Simulation summary

tetragonal KBa4AuS4 (potassium barium gold sulfide) (I4/mmm) / r²SCAN / volume 33.5 Å3/atom
triclinic PtV5F24 (platinum vanadium fluoride) (P-1) / r2SCAN+rVV10 / volume 12.0 Å3/atom
trigonal Sc8B8N3Cl (P3m1) / r²SCAN / volume 11.2 Å3/atom
monoclinic GdSn2TaV8O28 (P21/c) / r²SCAN / volume 17.3 Å3/atom
Sc7O6N2 (P-1) / r²SCAN / volume 11.6 Å3/atom
LiCaAs (P63mc) / r2SCAN+rVV10 / volume 20.1 Å3/atom
tetragonal niobium dioxide chloride (P4/n) / r²SCAN / volume 20.5 Å3/atom
Ca12Si3O16(OH)4 (P42/n) / GGA-PBEsol / volume 12.0 Å3/atom
tetragonal Cd2TiTe4 (cadmium titanium telluride) (I-4) / r2SCAN+rVV10 / volume 33.7 Å3/atom
tetragonal intermetallic NbMo7 (P4/mmm) / r²SCAN / volume 15.9 Å3/atom
orthorhombic SrCu2GeSe4 (I222) / r2SCAN+rVV10 / volume 23.5 Å3/atom
ErHfN2 (I41/amd) / r²SCAN / volume 12.6 Å3/atom